When an O atom (bonded to 2 In and 2 Zn; 3.64 Å from the defect) at interstitial H (charge +1; as a hydroxyl; nearest metals Zn at 2.4 Å, Zn at 2.5 Å, In at 2.5 Å, Zn at 2.5 Å and Ga at 2.6 Å) in amorphous In-Ga-Zn oxide (In:Ga:Zn = 5:1:6) is calculated with HSE06 on r2SCAN geometries (remark: such values missed their lab check; a learned potential made the glass), the oxygen-17 quadrupolar coupling C_Q is 2.87 MHz.

When an O atom (bonded to 2 Ga; to 1 In and 2 Ga without the defect; 3.15 Å from the defect) at an O vacancy (charge +2; the missing O was bonded to 2 Ga and 1 Zn; nearest metals Zn at 1.9 Å, Ga at 2.1 Å, Ga at 2.7 Å, In at 3.6 Å and Ga at 3.8 Å) in non-crystalline InGaZnO<sub>4</sub> is calculated with r²SCAN (remark: such values missed their lab check; a learned potential made the glass; includes a lasting rearrangement of the glass), the oxygen-17 quadrupolar coupling C_Q is 5.43 MHz and the EFG asymmetry parameter η is 0.86.